According to HSE06, tetragonal MnCo2CuN [P4/mmm, No. 123] has a density of states within about 0.2 eV of the Fermi level of 0.172 states/eV per atom, a spin polarisation near the Fermi level of -50.35 % and a largest spin moment on one atom of 3.605 μB.
According to MN15-L, tetragonal NiSn4 [I4/mmm, No. 139] ((001)-plane biaxial strain: +1.2%) has a density of states within about 0.2 eV of the Fermi level of 0.494 states/eV per atom.
According to r2SCAN, CdZn4Se5 [I-4m2] has a formation energy of -0.8 eV/atom.
According to PET-OMat-S (machine-learned potential), tetragonal AgHg2GaSe4 [I-42m, No. 121] has a bulk modulus of 45 GPa.